Computed values

compound & system & theory & remark & result \\
\hline
bcc Mo(110) / about 7 Å of melt-quenched MoO2 / fcc Rh(111) junction & the lowest in energy of 3 small samples, listed from the bottom up, matched at 14:15 surface cells, strained by up to 1.7%, each crystal's close-packed rows turned from the last one's by 11° & r2SCAN & a learned potential made the glass & mean Bader charge of the interlayer's O atoms -1.10 e; mean Bader charge of the interlayer's Mo atoms 1.85 e \\
low-density amorphous structure of InGaZnO$_4$ at 5.24 grams per cubic centimetre & H atom (of a hydroxyl; nearest O at 0.974 and 1.96 Å; its O has Ga at 2.00 Å (which has 5 O), In at 2.16 Å (5 O)) at interstitial H (charge -1; as a hydroxyl; nearest metals Ga at 2.5 Å, Ga at 2.7 Å, In at 2.7 Å, Ga at 3.3 Å and Zn at 3.3 Å) & LAK on r2SCAN geometries & such values missed their lab check, which had only other elements; a learned potential made the glass; metals trap two of the electrons, and in HSE06 such forms are almost never as stable as charge +1; includes a lasting rearrangement of the glass & C_Q (e²qQ/h) of ²H 0.265 MHz; asymmetry η$_Q$ of the quadrupole coupling tensor 0.07 \\
F-modified Si(100) (8.5 F atoms/nm² added to the clean p(2×2) buckled-dimer surface) & recoil ejection of SiF2 from the surface, kick along the outward normal to the group SiF2 as a whole, which has 2 Si-Si bonds to the surface and whose Si lies 1.49 Å below the highest atom, 1.18 nm² cell at 0 K & r2SCAN molecular dynamics & not checked against measurements; may be off, as the trajectory didn't conserve energy well & residual outward E$_{trans}$ of escaped SiF$_2$ (est., E$_{recoil}$ = 5.12 eV) 0.08 eV \\
polar orthorhombic (Pca21) HfO2 with Y on 6.25% of the cation sites and compensating vacancies on 1.56% of the O sites & (111) film at -1% biaxial strain, one quasi-random Hf30Y2O63 cell & HSE06 on r2SCAN+rVV10 geometries & not checked against measurements & calculated bandgap energy (counting any defect levels) 4.9 eV \\